Compound & Symmetry & Theory & Remark & Lattice constant a [Å] & Lattice constant b [Å] & Lattice constant c [Å] & Density [g/cm³] & Mean distance to the nearest neighbour [Å] & Shortest distance from Ti to its first shell of neighbours [Å] \\
\hline
W₂TiVO₈ & Pmmm & DFT (PBE) & doubtful & 2.825 & 6.696 & 6.894 & 7.570 & 1.975 & 1.976 \\